Simulation summary

Nb2BN in Cmcm, no. 63
functional: DFT-r2SCAN
electrical resistivity at 300 K: 24 μΩ·cm

YNiB4 in I4/mmm, no. 139
functional: DFT-r2SCAN
electrical resistivity at 300 K: 33 μΩ·cm

Y3Mg3PdGe2 in P-62m, no. 189
functional: DFT-r2SCAN
electrical resistivity at 300 K: 43 μΩ·cm

URh3B in Pm-3m
functional: DFT-PBEsol
electrical resistivity at 300 K: 27 μΩ·cm

TaRu3 in I4/mmm, no. 139
functional: PBEsol + SOC
electrical resistivity at 300 K: 21 μΩ·cm

Y2Ni2Ga in Immm, no. 71
functional: DFT-r2SCAN
electrical resistivity at 300 K: 30 μΩ·cm

Ho2AlSi2 in Immm, no. 71
functional: DFT-r2SCAN
electrical resistivity at 300 K: 25 μΩ·cm

Ti3Zn3O in Fd-3m, no. 227
functional: DFT-r2SCAN
electrical resistivity at 300 K: 120 μΩ·cm

CuS2 in Pnnm, no. 58
functional: DFT-r2SCAN
electrical resistivity at 300 K: 21 μΩ·cm

MnNi7 in Fm-3m, no. 225
functional: DFT-PBEsol
electrical resistivity at 300 K: 4 μΩ·cm

Nb3Ru4Cu in I4/mmm
functional: DFT-r2SCAN
electrical resistivity at 300 K: 30 μΩ·cm

ScTe2 in Immm, no. 71
functional: DFT-r2SCAN
electrical resistivity at 300 K: 41 μΩ·cm